Calculated properties

Task: estimate the DD-r²SCAN + one-dimensional multiphonon theory with HSE06 coupling result for Si-site Hg in 4H-SiC (on the hexagonal site of Si, net spin 1 μB at charge -1 and 0 μB at charge -2) (remark: from an extrapolated curve; other routes probably dominate; such values missed their lab check badly, and real capture can be far faster).
Answer: direct multiphonon capture cross-section at 300 K (hole capture at charge -2) 6.4e-22 cm²

Task: estimate the LDA result for polar o-Hf₀.₅Zr₀.₅O₂ with 6.25% of the cations replaced by Lu and 1.56% of the O sites left vacant as compensation ((111) film at +2% biaxial strain, one quasi-random Hf15Zr15Lu2O63 cell, single domain, axis 1 the long one and 3 along the polarization as counted from fluorite) (remark: not checked against measurements).
Answer: elastic constant C11 345 GPa, elastic constant C22 381 GPa, elastic constant C33 378 GPa, elastic constant C23 124 GPa, elastic constant C13 107 GPa and elastic constant C12 134 GPa

Q: What does r2SCAN give for substitutional Hg on the Zn site at the (101̄0) IDB* in ZnO (P6₃mc, #186) (charge 0) (remark: not checked against measurements)?
A: The segregation energy (on the site nearest the fault plane, negative if bound) is -0.089 eV.

Q: What does r²SCAN+rVV10 give for the reaction WOCl4 → WOCl3* + Cl* at a full inhibitor layer of butanethiol (bound by BuSH → C4H9* + S* + ½ H2; 2.7 per nm²) on bare W(110) (1.48 nm² cell) (remark: not checked against measurements; an unconfirmed saddle; the inhibitors move aside, over an unknown barrier; the top may be a constrained point on the way into the layer)?
A: The transition-state energy (relative to the separated reactants) is -0.86 eV.

Q: What does r²SCAN+rVV10 give for polar orthorhombic (Pca21) ZrO2 with Cd on 3.12% of the cation sites and compensating vacancies on 1.56% of the O sites (stress-free, one quasi-random Zr31CdO63 cell)?
A: The mean static permittivity (at fixed strain) is 24.9, the static permittivity along the long axis a (at fixed strain) is 21.4, the static permittivity along b (at fixed strain) is 26.2 and the static permittivity along the polar axis c (at fixed strain) is 27.1.

Task: estimate the r²SCAN ΔSCF on r²SCAN+rVV10 geometries result for a surface Ti atom (bonded to 8 Si, and to Co of the adsorbate; level with the adsorbate-free surface's top heavy atom) beside reacted CoCp(CO)2 (split into C5H5Co (on Si and Ti), CO (on Ti) and CO (on Si and Ti)) on bare C54-TiSi2(001) (coverage 0.64 per nm²) (remark: its lab check passed, but had no case like this; the thin slab distorts; the surface is metastable, as it has a lower form; its calibration, in a metal, may not carry over; other products may be lower).
Answer: core-level Ti 2p3/2 binding energy (from the Fermi level, calibrated to one measured line) 453.99 eV

Q: What does HISS give for a-Al₂O₃/a-InGa₃Zn₂O₈ interface with a nearby oxygen vacancy (1.2 Å into the amorphous Al2O3 from interface 1) (remark: one site in one model; shallow levels aren't counted; a nearby site is lower; a lower state of another sort isn't counted; includes a wider rearrangement of the stack; a lower structure may be missing)?
A: The stable charge with the Fermi level at the VBM of amorphous InGa3Zn2O8 is 2 e and the stable charge with the Fermi level at the CBM of amorphous InGa3Zn2O8 is 0.00 e.

Q: What does ωB97M-V//r²SCAN+rVV10 give for tBuNH2 adsorbed on bare Ge(100), with buckled dimers (p(2×2)) (coverage 0.78 per nm², intact) (remark: the same calculation in r2SCAN+rVV10 missed its lab check)?
A: The adsorption energy (negative if bound) is -1.68 eV.

Q: What does optB88-vdW//r²SCAN+rVV10 give for the reaction [C6H4N3]* + MoCl5 → Cl* + [C6H4N3]MoCl4 at a full inhibitor layer of benzotriazole (bound by benzotriazole + OH* → C6H4N3* + H2O; 2.1 per nm²) on amorphous SiO2 with 4.1 OH per nm² (1.45 nm² cell) (remark: not checked against measurements; one patch of a glass that a learned potential made; the slab has a lower form)?
A: The reaction energy (from the separated reactants to the separated products) is 0.73 eV.

Task: estimate the r2SCAN result for wz-ZnO with a cation-site Mg concentration of 50% ((0001) film at -3% biaxial strain, one quasi-random Zn24Mg24O48 cell) (remark: not checked against measurements).
Answer: electromechanical coupling kt² 6.3 %

Task: estimate the r²SCAN-D4//ωB97X-D3(BJ) result for gaseous MoF2⁺ (quartet, cation of: molybdenum difluoride).
Answer: electronic energy of the doublet relative to the quartet 0.29 eV

Task: estimate the r²SCAN+rVV10 result for the etch step (*Si)SiBr3 + HBr(g) → *SiH + SiBr4(g) (HBr breaking the last Si-Si back bond; once the site has reacted with 2 HBr) on H-terminated Si(100)-(2×1) (one H per dimer atom) (1.18 nm² cell) (remark: this method missed its lab check on barriers; a lower path may exist).
Answer: activation barrier (from the adsorbed state) 1.87 eV, transition-state energy (relative to the separated reactants) 1.66 eV and overall barrier (largest rise from any state to a later one, desorption included) 1.87 eV

Task: estimate the PBEsol result for CoSi₂ (Fm3̄m, #225) (fluorite-type structure, in biaxial tension in (111), equal strains in the plane, free along its normal) (remark: not checked against measurements; in r2SCAN an instability sets in before the peak).
Answer: ideal biaxial strength (first peak of the true stress) 31.9 GPa and engineering biaxial strain at the peak stress 20 %

Task: estimate the r²SCAN+rVV10//rev-vdW-DF2 result for the reaction WOCl4* + SiCl3* → WOCl3* + SiCl4* on Si-terminated tetragonal WSi2(112) (remark: this method puts whole depositions too far uphill; the surface itself rearranges).
Answer: reaction energy (each species adsorbed separately) 0.25 eV

Task: estimate the r²SCAN on r²SCAN+rVV10 geometries result for a surface Zn atom (bonded to 3 O, and to 2 F of the adsorbate; 3.1 Å below the adsorbate-free surface's top heavy atom) beside reacted F2 (split into F (on Ga and Zn) and F (on Zn)) on pristine am-InGaZnO₄ surface (coverage 0.86 per nm²) (remark: one small patch, and a learned potential made the glass; other products may be lower).
Answer: Bader charge of Zn (ground state) 1.40 e and Bader charge of Zn (with the core hole, counting its charge) 2.00 e

Task: estimate the rev-vdW-DF2 result for GeCl₄ as a crystalline solid (molecular crystal, space group P21/c, 4 formula units per primitive cell) (remark: this method missed its lab check on differences between like compounds; this functional's sublimation energies depend on the pseudopotentials).
Answer: static sublimation energy (no vibrations) 50.5 kJ/mol, sublimation enthalpy at 298 K 45.5 kJ/mol, energy to separate the crystal into unrelaxed molecules 50.5 kJ/mol and energy change of a free molecule on relaxing from its shape in the crystal -0.1 kJ/mol

Task: estimate the PBEsol result for Ge on Co's site in hcp Co (P63/mmc) (remark: the same calculation in RPBE missed its lab check).
Answer: relaxation volume 1.8 Å³, slope of the formation energy with tensile biaxial strain in the (001) plane -34 meV/% and slope of the formation energy with tensile strain under uniaxial stress along [100] -10 meV/%

Q: What does transition-state theory on HSE06-D3(BJ)//r²SCAN+rVV10 give for tetrakis(dimethylamido)hafnium adsorbed on a full inhibitor layer of hexamethyldisilazane (bound by SiMe3(NHSiMe3) + H* → SiC3H9* + SiC3H11N; 2.5 per nm²) on amorphous HfO2 with 6.7 OH per nm² (1.19 nm² cell) (remark: not checked against measurements; one patch of a glass that a learned potential made; with estimated vibrations)?
A: The Arrhenius activation energy of molecular desorption (250 °C) is 0.81 eV, the log10 of the rate constant of molecular desorption in s⁻¹ (150 °C) is 9.4, the log10 of the rate constant of molecular desorption in s⁻¹ (250 °C) is 11.3 and the log10 of the rate constant of molecular desorption in s⁻¹ (350 °C) is 12.5.

Q: What does r²SCAN+rVV10 give for Ge_Se point defect in suspended monolayer 2H-MoSe₂ (remark: a lower bound, as the guest's own compounds aren't counted; not checked against measurements)?
A: The formation energy when neutral (Mo-rich, with Ge from diamond-structure Ge) is 1.98 eV and the formation energy when neutral (Se-rich, with Ge from diamond-structure Ge) is 3.00 eV.

Task: estimate the transition-state theory on rev-vdW-DF2//r²SCAN+rVV10 result for the reaction BH3(g) → BH2* + H* (dissociative adsorption) at the two atoms of one dimer (bare Ge and bare Ge) on clean Si(001)-(2×1) capped with a single atomic layer of Ge (2.36 nm² cell) (remark: r2SCAN+rVV10 missed its lab check on barriers).
Answer: log10 of the rate constant of crossing the barrier in s⁻¹ (from the adsorbed state, 400 °C) 12.1 and log10 of the rate constant of crossing the barrier in s⁻¹ (from the adsorbed state, 600 °C) 12.3

Q: What does transition-state theory on rev-vdW-DF2//r²SCAN+rVV10 (no better than guessing on published processes) give for the initial uptake of AlCl3 with no inhibitor on clean (111) surface of copper in comparison with amorphous SiO₂ bearing 4.1 OH per square nanometer (precursor at 10 Pa) (remark: this method missed its lab check on sticking probabilities; first steps on ideal surfaces, not a film's selectivity; one patch of a glass that a learned potential made; the limits are for a further step that takes 1 s or no time; the reference surface relaxed to a lower form; the slab has a lower form; this approach missed its lab check on selectivity; uptake on Cu(111) may be too high; uptake on SiO2 may be too high)?
A: The lower limit of log10 of the uptake rate on Cu(111) over that on SiO2 (150 °C) is -3.7, the lower limit of log10 of the uptake rate on Cu(111) over that on SiO2 (250 °C) is -6.0, the lower limit of log10 of the uptake rate on Cu(111) over that on SiO2 (350 °C) is -7.6, the upper limit of log10 of the uptake rate on Cu(111) over that on SiO2 (150 °C) is 0.0, the upper limit of log10 of the uptake rate on Cu(111) over that on SiO2 (250 °C) is 0.0 and the upper limit of log10 of the uptake rate on Cu(111) over that on SiO2 (350 °C) is 0.0.

Task: estimate the detailed balance with unit sticking on r²SCAN+rVV10//rev-vdW-DF2 result for SiBr₃Cl adsorbed on the Si-terminated (112) surface of tetragonal MoSi₂ (remark: the same calculation in rev-vdW-DF2 missed its lab check on binding energies).
Answer: log10 of the desorption rate constant in s⁻¹ (200 °C) 11.8, log10 of the desorption rate constant in s⁻¹ (300 °C) 12.6 and log10 of the desorption rate constant in s⁻¹ (400 °C) 13.1

Q: What does rev-vdW-DF2//r²SCAN+rVV10 give for the reaction [C5H14NSi]* + Hf(OtBu)4 → OtBu* + [C5H14NSi]Hf(OtBu)3* (Hf(OtBu)4 = tetrakis(tert-butoxo)hafnium) at a full inhibitor layer of (dimethylamino)trimethylsilane (bound by SiMe3(NMe2) → SiC5H14N* + ½ H2; 1.9 per nm²) on bare Ru(0001) (1.57 nm² cell) (remark: not checked against measurements; a structure isn't fully relaxed; from a constrained structure, not a true saddle)?
A: The transition-state energy (relative to the separated reactants) is 2.36 eV and the activation barrier (from the adsorbed state) is 2.48 eV.

Task: estimate the PBEsol result for the step along [011] on the Al-ended (100) surface of RuAl (Pm-3m) (unreconstructed, one layer high, from the vicinal (6 -1 1) surface with terraces 12.6 Å wide, lowest-energy edge termination in PBEsol at midway chemical potentials, whose least coordinated atom is Al with 6 neighbours, stoichiometric, for the Ru atom with 10 neighbours within 3.09 Å).
Answer: outward displacement from the bulk site (normal to the vicinal surface) -0.03 Å, mean change in its bond lengths from the bulk -2.0 % and centre of its occupied d states (relative to the Fermi level) -2.13 eV